DFT results

tetragonal CaHfO6SnSr (I-4, no. 82)
functional: MACE-MPA-0 (machine-learned potential)
mixing enthalpy with respect to I4/m Sr2HfSnO6 and I4/m Ca2HfSnO6: 0.217 meV atom⁻¹